Relaxed structures from a DFT study of a Ge dangling bond (backed by two Ge and one O) near the interface of Al2O3 on Ge(001)

They can include metastable forms and reference structures, such as a clean host or a free molecule. Learned potentials proposed many of the starting structures, and made any amorphous part.

A reaction's end (Al52Ge96H5O90, charge -1), relaxed in r2SCAN:
243
Lattice="11.3521 0 0 0 11.3521 0 0.9681 0.4424 29.8057" pbc="T T T"
O 8.533 8.773 0.074
Ge 5.048 10.614 0.402
Ge 2.088 1.99 0.5
Ge 4.416 4.257 0.468
Ge 7.49 1.452 0.677
Ge 10.602 4.917 0.726
Ge 1.086 6.573 0.811
Ge 7.473 7.473 0.843
Ge 9.889 9.734 0.881
Ge 3.367 0.347 1.862
Ge 5.983 2.962 1.908
Ge 0.304 3.053 1.877
Ge 3.091 5.769 1.943
Ge 5.838 8.837 1.96
Ge 8.859 5.882 2.099
Ge 0.252 8.503 2.077
Ge 8.782 0.099 2.183
Ge 1.771 10.164 3.208
Ge 4.477 7.294 3.317
Ge 10.299 1.595 3.369
Ge 1.76 4.331 3.436
Ge 7.347 4.443 3.356
Ge 4.64 1.623 3.486
Ge 7.339 10.036 3.529
Ge 10.194 7.262 3.62
Ge 3.082 8.711 4.737
Ge 0.369 0.169 4.752
Ge 8.801 3.002 4.754
Ge 5.936 5.886 4.758
Ge 5.987 0.164 4.897
Ge 3.163 2.979 4.881
Ge 0.324 5.775 4.856
Ge 8.775 8.686 4.963
Ge 10.212 4.392 6.234
Ge 4.562 4.464 6.232
Ge 1.706 7.282 6.217
Ge 4.516 10.083 6.223
Ge 10.262 10.151 6.235
Ge 1.734 1.56 6.267
Ge 7.427 1.602 6.253
Ge 7.343 7.236 6.289
Ge 5.97 3.018 7.634
Ge 3.121 5.857 7.632
Ge 0.269 8.672 7.633
Ge 3.143 0.143 7.67
Ge 8.836 0.188 7.667
Ge 0.273 2.985 7.655
Ge 8.803 5.817 7.659
Ge 5.931 8.688 7.667
Ge 1.687 10.093 9.041
Ge 4.569 1.585 9.079
Ge 10.229 1.592 9.11
Ge 1.7 4.434 9.06
Ge 7.392 4.403 9.07
Ge 4.521 7.263 9.068
Ge 10.206 7.262 9.086
Ge 7.386 10.113 9.073
Ge 5.975 5.848 10.432
Ge 3.084 8.685 10.446
Ge 5.997 0.188 10.521
Ge 11.659 0.158 10.474
Ge 3.07 2.951 10.462
Ge 8.781 2.992 10.511
Ge 11.631 5.836 10.505
Ge 8.765 8.668 10.5
Ge 4.538 4.41 11.775
Ge 4.499 10.098 11.846
Ge 10.219 4.388 11.925
Ge 7.331 7.24 11.925
Ge 1.667 7.332 11.916
Ge 10.202 10.144 11.866
Ge 1.678 1.547 11.971
Ge 7.415 1.59 12.008
Ge 3.181 5.868 13.165
Ge 5.921 3.097 13.302
Ge 8.779 5.794 13.299
Ge 5.827 8.656 13.27
Ge 11.587 8.785 13.337
Ge 3.075 11.401 13.346
Ge 11.451 2.817 13.39
Ge 8.923 11.533 13.417
Ge 1.576 4.509 14.358
Ge 4.715 1.39 14.607
Ge 7.322 10.069 14.563
Ge 10.118 7.343 14.658
Ge 7.473 4.311 14.799
Ge 4.455 7.211 14.767
Ge 1.629 10.134 14.928
Ge 10.102 1.638 15.203
H 2.531 3.634 15.398
Ge 11.638 5.903 15.805
Ge 6.443 0.437 15.971
Ge 6.24 6.032 15.986
Ge 8.502 8.584 16.016
Ge 2.725 8.314 16.165
Ge 3.317 2.437 16.347
Ge 7.924 2.425 16.404
Ge 11.888 0.361 16.611
O 7.42 7.242 16.684
O 1.389 7.017 16.843
H 10.984 5.083 16.928
O 1.807 1.821 17.212
H 5.766 11.415 17.279
O 6.38 3.111 17.404
O 9.062 9.495 17.376
O 3.526 9.067 17.5
O 3.632 3.454 17.749
O 5.764 5.824 17.73
O 8.699 2.277 18.108
O 11.716 10.904 18.124
O 6.447 9.145 18.218
Al 5.273 4.21 18.438
Al 6.583 7.334 18.536
Al 1.825 3.121 18.621
Al 0.968 6.7 18.598
Al 4.749 9.143 18.697
O 1.702 5.046 18.816
Al 7.044 2.372 19.006
O 11.398 3.029 19.02
Al 8.34 9.346 18.991
O 5.768 1.237 19.224
O 10.726 6.151 19.339
O 1.269 8.241 19.265
O 8.123 7.549 19.39
Al 11.704 9.707 19.427
Al 9.849 2.184 19.568
O 5.048 7.65 19.59
O 6.611 3.921 19.76
O 10.052 9.119 19.836
O 4.372 4.761 19.861
O 4.436 10.368 19.936
Al 11.173 4.543 20.072
O 7.707 10.623 20.063
Al 6.018 11.249 20.218
O 2.487 2.995 20.267
Al 9.765 7.396 20.327
O 8.079 1.852 20.393
Al 2.711 4.905 20.356
O 10.249 0.67 20.583
O 9.751 3.7 20.721
O 1.35 10.66 20.727
O 2.962 6.546 21.113
Al 3.091 10.453 21.11
Al 5.626 4.404 21.166
O 1.048 4.96 21.294
Al 4.525 7.473 21.283
Al 8.525 11.637 21.379
Al 8.39 3.083 21.645
Al 11.611 0.419 21.672
O 5.652 6.104 21.725
O 11.152 7.365 21.719
O 8.767 6.945 21.823
Al 2.727 2.365 21.901
Al 1.388 6.616 21.923
O 3.449 0.63 22.036
O 3.51 8.968 22.02
O 6.266 11.496 21.997
O 4.577 3.267 22.087
O 6.245 8.495 22.12
O 0.965 1.874 22.342
Al 7.07 6.961 22.298
O 7.256 4.194 22.365
O 8.808 1.64 22.612
O 8.498 10.313 22.699
Al 4.915 0.585 23.074
Al 10.032 7.091 23.061
Al 6.76 9.845 23.129
O 11.266 10.875 23.177
O 2.58 3.234 23.515
O 1.7 6.72 23.588
Al 4.302 3.442 23.836
Al 3.849 9.053 23.774
O 5.113 10.361 23.879
O 7.401 6.429 23.968
Al 9.757 10.234 23.997
Al 0.897 2.68 24.067
Al 7.115 4.573 24.122
O 10.38 5.772 24.233
O 10.002 8.439 24.19
O 4.842 1.811 24.329
Al 8.868 1.818 24.322
O 10.297 2.882 24.445
O 4.444 7.58 24.381
O 5.31 4.76 24.541
O 7.378 2.754 24.599
O 2.588 10.013 24.645
Al 1.047 10.906 24.578
Al 12.129 5.92 24.726
O 7.147 9.106 24.851
O 9.029 11.549 25.024
O 1.321 1.226 25.071
O 0.878 4.235 25.182
Al 9.939 4.394 25.401
Al 4.916 6.337 25.445
Al 7.663 7.457 25.388
O 11.218 10.055 25.6
O 8.162 4.71 25.692
Al 10.73 8.249 25.957
Al 5.189 1.459 26.073
O 12.023 6.971 26.145
O 6.59 11.721 26.202
Al 6.436 9.963 26.289
Al 7.314 3.239 26.358
O 9.061 7.633 26.43
Al 3.25 10.143 26.372
O 3.734 0.572 26.466
O 6.354 6.879 26.474
O 2.776 3.097 26.649
O 3.776 5.88 26.714
Al 2.14 1.44 26.784
O 5.666 2.97 26.835
Al 8.404 11.667 26.768
O 8.527 2.14 26.924
Al 0.92 3.839 26.961
O 2.764 8.502 26.953
O 4.887 9.587 26.95
O 10.461 4.055 27.053
O 1.705 10.967 27.232
Al 2.151 6.832 27.272
O 7.93 9.95 27.341
O 11.949 2.169 27.497
Al 11.281 10.566 27.459
Al 3.473 4.352 27.608
O 9.999 11.738 27.599
O 10.736 8.896 27.673
Al 10.156 2.275 27.78
O 1.784 5.088 27.862
Al 9.005 8.664 27.974
Al 6.422 6.824 28.284
Al 3.895 8.607 28.428
O 6.281 5.185 28.862
O 8.02 7.46 28.912
H 5.566 10.559 28.861
O 2.637 1.372 28.966
O 2.563 7.33 28.966
Al 2.157 11.05 29.005
O 5.264 7.784 29.061
H 10.983 5.122 29.153
O 3.982 3.801 29.331
O 11.792 10.804 29.311
O 9.632 2.624 29.435
O 3.322 9.923 29.438
O 7.353 0.776 29.619

A reaction's end (Al52Ge96H5O90, charge -1), relaxed in r2SCAN:
243
Lattice="11.3521 0 0 0 11.3521 0 0.9681 0.4424 29.8057" pbc="T T T"
O 8.531 8.776 0.066
Ge 5.007 10.629 0.398
Ge 2.049 1.973 0.505
Ge 4.393 4.247 0.484
Ge 7.493 1.452 0.673
Ge 10.569 4.928 0.693
Ge 1.06 6.571 0.788
Ge 7.456 7.493 0.839
Ge 9.883 9.744 0.868
Ge 3.345 0.366 1.886
Ge 5.981 2.97 1.9
Ge 0.266 3.076 1.867
Ge 3.061 5.777 1.929
Ge 5.808 8.854 1.947
Ge 8.839 5.901 2.09
Ge 0.237 8.506 2.057
Ge 8.762 0.097 2.178
Ge 1.73 10.179 3.197
Ge 7.315 4.469 3.348
Ge 4.435 7.315 3.297
Ge 10.253 1.619 3.353
Ge 1.724 4.354 3.426
Ge 4.623 1.655 3.484
Ge 7.303 10.055 3.52
Ge 10.172 7.286 3.606
Ge 0.329 0.207 4.735
Ge 5.901 5.924 4.742
Ge 3.057 8.747 4.735
Ge 8.772 3.038 4.756
Ge 0.293 5.803 4.848
Ge 5.959 0.192 4.892
Ge 3.131 3.012 4.868
Ge 8.746 8.711 4.943
Ge 1.696 1.588 6.237
Ge 10.18 4.43 6.224
Ge 4.512 4.513 6.214
Ge 1.661 7.322 6.211
Ge 4.481 10.125 6.216
Ge 10.206 10.202 6.211
Ge 7.376 1.646 6.252
Ge 7.307 7.274 6.261
Ge 0.248 3.019 7.623
Ge 5.921 3.083 7.626
Ge 3.094 5.92 7.639
Ge 8.761 5.865 7.628
Ge 5.902 8.727 7.64
Ge 11.589 8.756 7.616
Ge 3.097 0.188 7.65
Ge 8.785 0.235 7.672
Ge 1.658 4.465 9.033
Ge 7.336 4.484 9.046
Ge 10.149 7.344 9.024
Ge 1.66 10.155 9.046
Ge 4.494 1.648 9.051
Ge 10.193 1.654 9.079
Ge 4.498 7.339 9.065
Ge 7.309 10.16 9.069
Ge 8.736 3.072 10.447
Ge 5.933 5.926 10.446
Ge 11.603 5.942 10.404
Ge 5.893 0.249 10.499
Ge 11.625 0.24 10.46
Ge 3.046 3.03 10.487
Ge 8.722 8.731 10.485
Ge 3.075 8.759 10.454
Ge 4.517 4.489 11.808
Ge 10.144 4.557 11.779
Ge 1.686 7.329 11.848
Ge 10.195 10.174 11.819
Ge 7.351 1.661 11.893
Ge 7.27 7.338 11.948
Ge 4.387 10.218 11.914
Ge 1.616 1.631 11.982
Ge 8.866 0.283 13.248
Ge 11.452 3.136 13.223
Ge 3.134 5.909 13.225
Ge 11.644 8.8 13.219
Ge 5.887 3.098 13.259
Ge 8.742 5.869 13.294
Ge 5.795 8.812 13.317
Ge 2.943 11.5 13.497
Ge 1.666 4.477 14.535
Ge 10.187 7.413 14.565
Ge 7.309 10.292 14.566
Ge 4.517 1.647 14.689
Ge 10.021 1.875 14.771
Ge 7.36 4.419 14.765
Ge 4.362 7.376 14.781
Ge 1.243 10.212 15
H 11.248 1.109 15.297
Ge 11.666 6 15.844
Ge 6.368 0.689 15.933
Ge 6.244 6.255 15.91
Ge 8.584 8.719 15.878
Ge 3.132 3.175 15.979
Ge 2.584 8.48 16.225
Ge 7.994 2.566 16.346
O 7.57 7.367 16.462
O 4.08 4.464 16.704
H 10.904 5.233 16.939
O 1.346 7.113 16.983
Ge 10.915 10.833 17.207
O 2.239 2.36 17.264
H 5.929 11.597 17.32
O 9.223 9.493 17.384
O 6.435 3.237 17.557
O 3.517 9.03 17.568
O 6.001 5.984 17.706
O 8.744 2.346 18.016
Al 5.21 4.412 18.024
O 0.707 9.913 18.146
O 6.51 9.116 18.203
Al 1.709 3.124 18.694
O 1.908 4.96 18.734
Al 1.034 6.512 18.68
Al 6.608 7.362 18.65
Al 4.795 9.144 18.688
Al 7.068 2.369 19
Al 8.442 9.271 19.022
O 11.363 3.003 19.089
O 5.827 1.196 19.233
O 10.727 6.022 19.329
O 8.188 7.494 19.375
Al 9.848 2.119 19.573
O 4.561 4.55 19.649
O 5.082 7.664 19.619
Al 11.876 9.285 19.75
O 1.42 7.755 19.852
O 10.125 8.966 19.896
O 4.502 10.34 19.949
O 7.759 10.492 20.099
O 8.205 1.64 20.237
O 2.554 2.94 20.247
O 6.995 3.715 20.164
Al 11.092 4.468 20.194
Al 6.093 11.207 20.218
Al 2.884 4.798 20.309
Al 9.761 7.25 20.366
O 10.345 0.573 20.575
O 9.719 3.6 20.784
O 1.423 10.494 20.824
Al 5.681 4.334 21.121
Al 3.189 10.403 21.141
O 1.118 4.957 21.171
O 3.183 6.324 21.197
Al 4.615 7.419 21.322
Al 8.604 11.572 21.359
Al 8.169 3.084 21.465
O 5.742 6.027 21.622
Al 11.678 0.337 21.679
Al 1.458 6.678 21.694
O 11.096 7.259 21.713
O 8.753 6.841 21.849
Al 2.76 2.329 21.898
O 3.487 0.594 22.045
O 3.552 8.89 22.02
O 6.267 11.403 22.003
O 4.546 3.307 22.052
O 6.257 8.384 22.177
O 1.006 1.815 22.318
Al 7.088 6.832 22.36
O 8.647 1.635 22.526
O 7.297 4.187 22.529
O 8.527 10.262 22.704
Al 4.942 0.523 23.093
Al 10.034 7.028 23.079
Al 6.78 9.786 23.123
O 11.28 10.829 23.183
O 1.642 6.736 23.428
O 2.596 3.179 23.515
Al 4.317 3.434 23.816
Al 3.853 8.986 23.782
O 5.119 10.297 23.894
Al 0.906 2.638 24.049
O 7.385 6.393 24.048
Al 9.768 10.196 24.014
Al 8.848 1.803 24.22
Al 7.136 4.519 24.223
O 10.387 5.728 24.248
O 10.006 8.393 24.197
O 4.877 1.798 24.298
O 10.306 2.828 24.411
O 4.437 7.519 24.401
O 5.311 4.72 24.584
Al 0.818 5.9 24.625
O 2.601 9.97 24.64
Al 1.06 10.862 24.579
O 7.393 2.688 24.704
O 7.169 9.089 24.868
O 9.046 11.557 24.999
O 1.33 1.185 25.061
O 0.897 4.212 25.145
Al 9.964 4.343 25.388
Al 7.677 7.448 25.422
Al 4.947 6.298 25.468
O 11.226 10.013 25.596
O 8.19 4.661 25.76
Al 10.757 8.194 25.949
Al 5.213 1.455 26.054
O 12.081 6.936 26.08
O 6.605 11.705 26.2
Al 6.456 9.953 26.299
O 3.756 0.55 26.433
Al 7.339 3.192 26.439
O 9.085 7.603 26.45
Al 3.282 10.117 26.36
O 6.364 6.874 26.51
O 2.797 3.067 26.627
O 3.809 5.85 26.743
Al 8.431 11.663 26.749
Al 2.159 1.409 26.754
O 5.661 2.953 26.872
Al 0.95 3.808 26.93
O 2.799 8.472 26.943
O 10.492 3.998 27.038
O 4.911 9.576 26.98
O 8.509 2.103 27.078
Al 2.178 6.794 27.245
O 1.733 10.932 27.224
O 7.96 9.941 27.34
Al 11.306 10.524 27.441
O 11.989 2.14 27.498
Al 3.502 4.306 27.602
O 10.04 11.707 27.566
O 10.772 8.851 27.676
Al 10.193 2.238 27.797
O 1.804 5.051 27.85
Al 9.03 8.649 27.97
Al 6.417 6.817 28.308
Al 3.9 8.586 28.432
H 5.522 10.606 28.845
O 6.267 5.176 28.886
O 2.549 7.314 28.95
O 8.018 7.459 28.919
O 2.663 1.339 28.973
Al 2.167 11.023 28.996
H 10.958 5.126 29.118
O 5.26 7.77 29.1
O 11.801 10.793 29.302
O 3.967 3.769 29.36
O 9.709 2.577 29.479
O 3.318 9.892 29.457
O 7.324 0.787 29.65

A reaction's end (Al52Ge96H5O90, charge -1), relaxed in r2SCAN:
243
Lattice="11.3521 0 0 0 11.3521 0 0.9681 0.4424 29.8057" pbc="T T T"
O 8.517 8.748 0.082
Ge 5.025 10.565 0.419
Ge 2.067 1.959 0.518
Ge 4.402 4.229 0.475
Ge 7.482 1.417 0.687
Ge 10.597 4.871 0.727
Ge 1.077 6.534 0.81
Ge 7.461 7.439 0.831
Ge 9.88 9.703 0.875
Ge 3.358 0.311 1.884
Ge 5.977 2.927 1.91
Ge 0.299 3.026 1.913
Ge 3.08 5.731 1.952
Ge 5.832 8.791 1.978
Ge 8.851 5.844 2.095
Ge 0.24 8.461 2.07
Ge 8.775 0.056 2.189
Ge 1.76 10.106 3.212
Ge 4.471 7.241 3.331
Ge 10.291 1.541 3.384
Ge 7.345 4.396 3.363
Ge 4.642 1.582 3.494
Ge 1.765 4.292 3.459
Ge 7.34 9.988 3.54
Ge 10.192 7.215 3.619
Ge 0.368 0.114 4.769
Ge 8.805 2.958 4.778
Ge 5.938 5.834 4.775
Ge 3.085 8.666 4.759
Ge 5.986 0.115 4.907
Ge 3.166 2.928 4.899
Ge 0.32 5.729 4.867
Ge 8.774 8.629 4.97
Ge 10.226 4.335 6.249
Ge 1.703 7.223 6.237
Ge 4.523 10.031 6.237
Ge 10.258 10.085 6.248
Ge 1.744 1.49 6.275
Ge 7.423 1.545 6.272
Ge 4.565 4.406 6.252
Ge 7.349 7.176 6.297
Ge 8.845 0.131 7.689
Ge 0.288 2.913 7.656
Ge 5.978 2.966 7.667
Ge 3.134 5.808 7.662
Ge 8.81 5.754 7.666
Ge 0.279 8.623 7.666
Ge 5.938 8.627 7.67
Ge 3.148 11.429 7.691
Ge 4.571 1.514 9.1
Ge 10.251 1.531 9.12
Ge 1.716 4.341 9.065
Ge 7.414 4.346 9.09
Ge 4.54 7.217 9.089
Ge 10.212 7.186 9.096
Ge 1.707 10.028 9.078
Ge 7.385 10.042 9.079
Ge 5.991 5.794 10.449
Ge 3.099 2.894 10.51
Ge 8.809 2.927 10.52
Ge 11.649 5.745 10.497
Ge 3.106 8.617 10.489
Ge 8.782 8.611 10.51
Ge 6.013 11.474 10.539
Ge 11.685 11.461 10.502
Ge 4.59 4.345 11.805
Ge 10.251 4.304 11.935
Ge 1.711 7.185 11.903
Ge 7.348 7.182 11.943
Ge 4.498 10.06 11.882
Ge 10.232 10.063 11.864
Ge 1.703 1.477 12.021
Ge 7.456 1.517 12.003
Ge 3.182 5.721 13.22
Ge 5.95 2.982 13.295
Ge 8.82 5.736 13.306
Ge 5.867 8.636 13.296
Ge 11.614 8.632 13.257
Ge 3.169 11.417 13.439
Ge 8.967 11.471 13.41
Ge 11.553 2.835 13.451
Ge 1.818 4.274 14.623
Ge 7.339 10.077 14.596
Ge 4.492 7.134 14.735
Ge 10.183 7.252 14.667
Ge 4.618 1.575 14.783
Ge 7.472 4.267 14.761
Ge 1.613 9.976 14.782
Ge 10.191 1.532 15.156
Ge 11.769 5.846 15.824
Ge 6.439 0.509 15.951
Ge 6.277 5.995 15.988
Ge 8.546 8.547 16.001
Ge 2.787 8.295 16.111
Ge 2.927 2.693 16.195
Ge 8.001 2.428 16.363
Ge 0.641 11.548 16.42
O 2.211 1.074 16.585
O 7.46 7.207 16.668
O 1.453 7.074 16.82
H 1.338 3.193 17.038
H 11.058 5.166 17.007
H 5.985 11.481 17.347
O 6.424 3.137 17.378
O 3.574 9.062 17.436
O 9.095 9.454 17.361
O 3.598 3.426 17.724
O 5.768 5.818 17.717
O 11.683 10.914 18.011
O 8.753 2.338 18.068
O 6.469 9.142 18.177
Al 5.234 4.177 18.399
Al 6.588 7.331 18.532
Al 1.841 3.405 18.601
Al 0.98 6.8 18.595
Al 4.769 9.17 18.658
O 1.785 5.234 18.865
Al 7.074 2.412 18.961
Al 8.329 9.365 18.961
O 11.424 3.145 19.119
O 5.79 1.292 19.226
O 1.281 8.338 19.253
O 10.745 6.227 19.36
O 8.122 7.575 19.398
Al 11.689 9.79 19.363
Al 9.886 2.262 19.562
O 5.058 7.688 19.578
O 6.618 3.934 19.753
O 4.388 4.812 19.837
O 10.047 9.181 19.823
O 4.447 10.399 19.895
O 7.699 10.649 20.038
Al 11.147 4.63 20.154
Al 6.015 11.292 20.2
O 8.119 1.882 20.34
O 2.481 3.126 20.269
Al 9.773 7.465 20.329
Al 2.747 5.005 20.401
O 10.269 0.716 20.563
O 1.352 10.726 20.682
O 9.717 3.779 20.753
Al 5.627 4.443 21.136
Al 3.091 10.505 21.059
O 3.001 6.614 21.186
O 1.051 5.053 21.337
Al 4.569 7.54 21.285
Al 8.555 11.665 21.328
Al 8.348 3.114 21.61
Al 11.626 0.458 21.651
O 5.673 6.139 21.703
O 11.161 7.448 21.733
O 8.779 6.989 21.827
Al 2.721 2.432 21.869
Al 1.402 6.705 21.95
O 3.441 0.683 22
O 3.517 9.042 22.005
O 6.24 11.508 21.986
O 4.567 3.321 22.073
O 6.229 8.519 22.12
O 0.963 1.915 22.333
Al 7.081 6.989 22.29
O 7.232 4.212 22.368
O 8.771 1.666 22.579
O 8.492 10.344 22.672
Al 4.89 0.614 23.055
Al 10.042 7.129 23.062
Al 6.746 9.892 23.103
O 11.26 10.906 23.159
O 2.572 3.273 23.509
O 1.674 6.801 23.626
Al 4.295 3.475 23.817
Al 3.839 9.09 23.759
O 5.101 10.399 23.885
O 7.391 6.451 23.963
Al 9.744 10.264 23.971
Al 0.894 2.706 24.051
Al 7.102 4.596 24.117
O 10.37 5.802 24.238
O 9.985 8.473 24.195
O 4.823 1.84 24.314
Al 8.851 1.842 24.285
O 10.281 2.901 24.437
O 4.428 7.62 24.387
O 5.297 4.788 24.54
O 7.364 2.767 24.602
O 2.575 10.032 24.645
Al 1.035 10.925 24.561
Al 12.115 5.944 24.733
O 7.132 9.134 24.837
O 9.015 11.579 25.008
O 1.308 1.245 25.061
O 0.863 4.256 25.184
Al 9.927 4.41 25.397
Al 4.896 6.361 25.436
Al 7.642 7.484 25.376
O 11.214 10.077 25.594
O 8.149 4.723 25.692
Al 10.712 8.268 25.95
Al 5.165 1.48 26.055
O 6.569 0.391 26.195
O 12 6.979 26.169
Al 6.412 9.985 26.273
Al 7.294 3.252 26.353
O 9.04 7.646 26.422
Al 3.236 10.15 26.366
O 3.717 0.583 26.459
O 6.335 6.899 26.471
O 2.758 3.099 26.652
O 3.766 5.886 26.717
Al 8.384 11.688 26.75
Al 2.119 1.444 26.765
O 5.637 2.994 26.83
O 8.49 2.156 26.96
Al 0.91 3.844 26.96
O 2.75 8.51 26.966
O 4.871 9.604 26.962
O 10.446 4.058 27.055
O 1.69 10.974 27.233
Al 2.139 6.834 27.274
O 7.906 9.967 27.333
Al 11.26 10.58 27.442
O 11.935 2.173 27.5
Al 3.474 4.346 27.604
O 9.98 11.751 27.585
O 10.705 8.917 27.666
Al 10.137 2.282 27.779
O 1.781 5.085 27.871
Al 8.975 8.673 27.956
Al 6.393 6.825 28.277
Al 3.88 8.616 28.433
O 6.243 5.186 28.866
O 7.998 7.455 28.901
H 5.557 10.519 28.87
O 2.614 1.36 28.984
O 2.547 7.327 28.974
Al 2.133 11.04 29
O 5.245 7.788 29.07
H 10.98 5.043 29.16
O 11.769 10.798 29.312
O 3.961 3.769 29.359
O 9.626 2.598 29.453
O 3.297 9.921 29.458
O 7.329 0.736 29.661
